First-principles data

Compound; Symmetry; Case; Method; Remark; Isotropic ¹⁷O hyperfine coupling a [MHz]; Axial ¹⁷O hyperfine coupling b (A∥ = a + 2b) [MHz]; Quadrupole coupling eQVzz/h of ¹⁷O [MHz]; Field-gradient asymmetry η; Net spin on the atom (in its Voronoi cell) [electrons]; Net p spin on the atom (in its PAW sphere) [electrons]
monoclinic ZrO2; P21/c; Y on Zr's site next to interstitial H, charge -1, spin 1/2, about C1 symmetry, nucleus: O with 4 Zr at 2.15 to 2.26 Å, 3.87 Å from the atom with the most spin; HSE06; this charge is never the stable one; -0.86; -2.82; -0.63; 0.45; 0.030; 0.009